{"compound": "YNi₂Al₃", "space_group": "P6/mmm", "system": "(112̄0)-plane biaxial strain: -4.5%, cell clamped out of plane", "method": "PBEsol", "average nearest-neighbor distance [Å]": 2.457, "shortest Ni nearest-neighbour distance [Å]": 2.356, "longest Ni bond length in the first coordination shell [Å]": 2.442}
{"compound": "Nb₂TiCrN₄", "space_group": "P2/m", "system": "constrained to the Hf₂TiCrN₄ lattice", "method": "PBE", "average nearest-neighbor distance [Å]": 2.162, "average Nb-site bond length (6 nearest neighbors) [Å]": 2.235}
{"compound": "ordered HfSe₀.₂₅S₀.₇₅Te", "system": "sheet, both in-plane lattice constants changed by +1%", "method": "PBEsol", "average nearest-neighbor distance [Å]": 2.652, "vertical distance between the top and bottom atoms [Å]": 3.365, "shortest Hf nearest-neighbour distance [Å]": 2.519, "longest Hf bond length in the first coordination shell [Å]": 2.884}
{"compound": "ordered Zr₀.₅Ti₀.₅N", "space_group": "P3m1", "system": "(0001)-plane biaxial strain: +1%, cell clamped out of plane", "method": "LDA", "average nearest-neighbor distance [Å]": 2.179, "shortest Zr nearest-neighbour distance [Å]": 2.243, "longest Zr bond length in the first coordination shell [Å]": 2.253}